Calculated properties

Cs4KMg3F12 (space group Im-3m, No. 229) by r²SCAN → interband part of Im ε(ω) at a photon energy of 3 eV 0.00, interband part of Im ε(ω) at a photon energy of 5 eV 0.00
Sr3Pd4P4 (space group Pmmm, No. 47) by r²SCAN → interband part of Im ε(ω) at a photon energy of 0.5 eV 42, interband part of Im ε(ω) at a photon energy of 0.75 eV 21, interband part of Im ε(ω) at a photon energy of 1 eV 16, interband part of Im ε(ω) at a photon energy of 1.25 eV 14, interband part of Im ε(ω) at a photon energy of 1.5 eV 11, interband part of Im ε(ω) at a photon energy of 2 eV 9.2
Y4Pd3Ga (space group Pmm2, No. 25) by r²SCAN → interband part of Im ε(ω) at a photon energy of 0.5 eV 64, interband part of Im ε(ω) at a photon energy of 0.75 eV 50, interband part of Im ε(ω) at a photon energy of 1 eV 38, interband part of Im ε(ω) at a photon energy of 1.25 eV 28, interband part of Im ε(ω) at a photon energy of 1.5 eV 23, interband part of Im ε(ω) at a photon energy of 2 eV 14
La2Rh3As (space group R-3m) by r²SCAN → interband part of Im ε(ω) at a photon energy of 0.5 eV 66, interband part of Im ε(ω) at a photon energy of 0.75 eV 45, interband part of Im ε(ω) at a photon energy of 1 eV 29, interband part of Im ε(ω) at a photon energy of 1.25 eV 25, interband part of Im ε(ω) at a photon energy of 1.5 eV 22, interband part of Im ε(ω) at a photon energy of 2 eV 21